DFT results

r2SCAN meta-GGA run on Pt₂PdB (100) in Cmcm, 8.4 Å thick film finished: mean distance to the nearest neighbour = 2.156 Å, distance between the film's outermost nuclei = 6.826 Å, shortest distance between two atoms = 2.060 Å